tetragonal La4YGa5 (P4/mmm), (101) surface, 14.4 Å thick film / r2SCAN+SOC / surface formation energy 1.19 J m⁻²
trigonal InBP2 (P3m1), (11-20) surface, 7.2 Å thick film / r2SCAN+SOC / VBM depth below vacuum 5.20 eV